Formula & Symmetry & System & Method & Remark & Result \\
\hline
Cs₄Na₂PAs & No. 187 & - & HSE06 & doubtful: it relaxed to a cell whose proportions differ from the given one's by over 8% & calculated smallest direct gap 0.764 eV \\
Zr₃W₂ & No. 139 & - & PBEsol & - & lowest zone-center optical phonon frequency (negative if imaginary) 62.55 cm⁻¹ \\
BaSrBi₂S₅ & No. 8 & [100]–[010] shear strain: +3.6% & GLLB-SC & - & calculated bandgap energy 2.61 eV \\
Nb3IrRu2 & P4/mmm & - & HSE06 & - & E_f -0.42 eV per atom \\
Ni₂CuSn & No. 139 & - & PET-OMat-S (machine-learned potential) & - & lowest zone-center optical phonon frequency (negative if imaginary) 143.0 cm⁻¹ \\
YBi₃O₄Se₂ & No. 38 & under biaxial strain of +1% in the (001) plane & r2SCAN & - & distance from selenium to the furthest atom in its first coordination sphere 3.910 Å; out-of-plane strain normal to (001) -0.729 % \\
CdB₂PbO₆ & No. 148 & under biaxial strain of +2.4% in the (10-10) plane & PBEsol & - & E_strained − E_unstrained 7.265 meV atom⁻¹; half-trace of the in-plane stress tensor (compression negative) 4.200 GPa \\
CaMg₂Se₃ & No. 71 & - & PBEsol & - & incompressibility 60 GPa \\
half-Heusler ScPdSb & - & under biaxial strain of +1% in the (001) plane & HSE06 & - & calculated smallest direct gap 1.404 eV \\
Cd₃Sn₃BiAs₂Sb₃ & No. 8 & - & r2SCAN & - & mass per unit volume 5.912 g/cm³; mean distance to the closest neighbouring atom 2.711 Å; cell length a 7.893 Å; b 13.68 Å; unit cell dimension c 7.829 Å; β angle of the conventional unit cell 109.6 ° \\
WMoSi4 & P4/mmm & - & r2SCAN+rVV10 & - & calculated bandgap energy 0.00 eV \\
BaZnS₂ & No. 166 & - & rMS-RPBEl & - & cell volume per atom 38.6 Å³/atom \\
Cd₂Hg₂SeS₃ & No. 5 & - & LDA & - & calculated bandgap energy 0.00 eV \\
B2 PtAl & - & - & HSE06 & without LO-TO splitting & highest phonon wavenumber at q = 0 (without LO–TO splitting) 217 cm⁻¹ \\
CuAgHgSnSe4 & I-4 & - & SCAN & doubtful: it includes the strain energy of another functional's geometry & E_f -0.26 eV per atom \\
Na₂HfAs₂ & No. 164 & - & TPSS & - & cell volume per atom 23.2 Å³/atom \\
BaMgAu₂V₂O₈ & No. 147 & lattice fixed to that of BaMgAg₂V₂O₈ & r2SCAN & without LO-TO splitting & highest phonon wavenumber at q = 0 (without LO–TO splitting) 882 cm⁻¹ \\
Ca₃Hf₂PbO₉ & No. 164 & - & TM & - & cell volume per atom 14.1 Å³/atom \\
Al₄PAsSb₂ & No. 82 & - & r2SCAN & - & lowest zone-center optical phonon frequency (negative if imaginary) 88.14 cm⁻¹; directionally averaged lattice thermal conductivity κL at 300 K 35.17 W m-1 K-1; κL perpendicular to c at 300 K 35.82 W m-1 K-1; lattice thermal conductivity parallel to c (300 K) 33.89 W m-1 K-1; average lattice thermal conductivity of the isotopically pure crystal at 300 K 35.90 W m-1 K-1 \\
sodium auride & No. 225 & - & PET-OMAD-S (machine-learned potential) & - & cell volume per atom 25.4 Å³/atom \\
Zr₃CuZn₂ & No. 99 & - & vdW-DF2 & - & calculated bandgap energy 0.00 eV \\
LaRu2Cu2C & P4/mmm & - & r2SCAN-L & - & electronic density of states near the Fermi level (within about 0.2 eV) 0.820 states/eV per atom \\
ZrMnCoGe & No. 216 & under biaxial strain of +1.5% in the (001) plane & r2SCAN+rVV10 & - & E_strained − E_unstrained 7.084 meV atom⁻¹; half-trace of the in-plane stress tensor (compression negative) 5.542 GPa \\
CsRb₂SbF₆ & No. 146 & - & PBEsol+D3 & doubtful & harmonic average of the effective mass of holes over crystal directions 3.617 mₑ \\
Ni₄PtAl₅ & No. 123 & - & MACE-MPA-0 (machine-learned potential) & without LO-TO splitting & highest phonon wavenumber at q = 0 (without LO–TO splitting) 339 cm⁻¹ \\
Al₃Ge & No. 221 & - & HSE06 & - & electronic density of states near the Fermi level (within about 0.2 eV) 0.344 states/eV per atom \\
Sr₂Zn₄AlGaGe₂ & No. 38 & - & PBEsol+D3(BJ) & doubtful: it includes the strain energy of another functional's geometry & E_f -0.38 eV per atom \\
Si₂ClF₅ & No. 107 & - & r2SCAN & - & E_f -2.50 eV per atom \\
MgHfIrAl & No. 216 & - & SevenNet-0 (machine-learned potential) & without LO-TO splitting & highest phonon wavenumber at q = 0 (without LO–TO splitting) 259 cm⁻¹ \\
Na2K3Br5 & C2/m & on the lattice of Na2Tl3Br5 & GW (G₀W₀@r2SCAN) & - & calculated smallest direct gap 6.851 eV \\
RbLiWO₄ & No. 82 & - & HSE06 & - & cell length a 5.793 Å; unit cell dimension c 8.021 Å; mass per unit volume 4.198 g/cm³; mean distance to the closest neighbouring atom 1.967 Å; shortest center-to-vertex distance in the Rb coordination polyhedron 2.988 Å; distance from rubidium to the furthest atom in its first coordination sphere 3.523 Å \\
CdInAlSe3Te & P1 & +3.6% uniaxial strain along [100] & PBEsol & - & E_strained − E_unstrained 3.152 meV atom⁻¹; uniaxial stress σ (positive in tension) 1.040 GPa \\